The (10-10) surface of NaNbS2 (P63/mmc) (5.9 Å film) was studied in HSE06@PBE, where its electron affinity equals 3.74 eV.

Within r²SCAN+D3(BJ), a neutral vacant Hf site (VHf) in HfTaSe4 (P-3m1, no. 164) (24-atom cell) is found to have a mean outward shift of the defect site's first shell of neighbours of 0.002 Å and a largest shift of a host atom of 0.024 Å.

Within PBEsol, Al2CTe (R3m, no. 160) is found to have a volume of 19.0 Å³ per atom.

Within r2SCAN, Sb4Se3Te3 (C2/m, no. 12) (remark: doubtful: it includes the strain energy of another functional's geometry) is found to have a formation energy of -0.18 eV per atom.

Within r2SCAN, a sheet of ScGe2SbS5 (P3m1) (1 layer) (remark: doubtful) is found to have an ionization energy of 6.49 eV.

Within PBE, the (010) surface of W3GeSi5 (Fmm2) (6.9 Å film) is found to have a density of states within about 0.2 eV of the Fermi level of 0.702 states/eV per atom.

Within WC, Hf2ZrC3 (P-3m1, no. 164) is found to have a density of states within about 0.2 eV of the Fermi level of 0.143 states/eV per atom.

Within PET-OMAD-S (machine-learned potential), NiAg3(111) (Pm-3m, no. 221) (6.8 Å film) is found to have a surface energy of 1.19 J/m².